DFT results

* Li4Hf2TaV in Pmm2, SL with (m, n) = (1, 1): MS2 (remark: doubtful: it includes the strain energy of another functional's geometry) formation energy 0.43 eV per atom
* In6PNAs4 in Pmm2, SL with (m, n) = (2, 2): GGA-PBEsol formation energy -0.10 eV per atom
* SbAsFeGaO6 in R3, SL with (m, n) = (2, 2): GGA-PBE (remark: not the ground state) formation energy -1.28 eV per atom
* Au2Bi2PNCl2 in R3m, SL with (m, n) = (1, 1): rSCAN (remark: doubtful: it includes the strain energy of another functional's geometry) formation energy 0.24 eV per atom
* Fe2NiB3 in Cmcm: r²SCAN (remark: doubtful: it includes the strain energy of another functional's geometry) formation energy -0.23 eV per atom
* SrPbPI, 2D form: GGA-PBE (remark: doubtful: it includes the strain energy of another functional's geometry) formation energy -0.99 eV per atom
* ordered TiTaSi1.5Ge0.5 in Pm: optB88-vdW (remark: doubtful: it includes the strain energy of another functional's geometry) formation energy -0.27 eV per atom
* Ni2SnBi in P-6m2, 3 + 3 superlattice: LAK (remark: doubtful: it includes the strain energy of another functional's geometry) formation energy 0.12 eV per atom
* Ta2NbN3 in P-6: SevenNet-0 (machine-learned potential) formation energy -0.95 eV per atom
* Hf5Ti5Nb2 in Pm, 1 + 1 superlattice: MS2 (remark: doubtful: it includes the strain energy of another functional's geometry) formation energy 0.08 eV per atom
* ordered CsSn0.5Ge0.5Br3 in P4/mmm, SL with (m, n) = (2, 2): LDA (remark: doubtful: it includes the strain energy of another functional's geometry) formation energy -1.40 eV per atom
* PbHfN2 in Ima2: PET-OMat-S (machine-learned potential) formation energy -0.75 eV per atom
* Li2AgBi in F-43m: GGA-PBEsol formation energy -0.38 eV per atom
* Pd2NiPtGe4 in Pm, SL with (m, n) = (2, 2): MACE-MPA-0 (machine-learned potential) formation energy -0.42 eV per atom
* Bi2ScAlO6 in R3, SL with (m, n) = (1, 1): GGA-PBE (remark: doubtful: it includes the strain energy of another functional's geometry) formation energy -2.19 eV per atom
* WSSe, sheet: LDA+SOC (remark: doubtful: it includes the strain energy of another functional's geometry) formation energy -0.73 eV per atom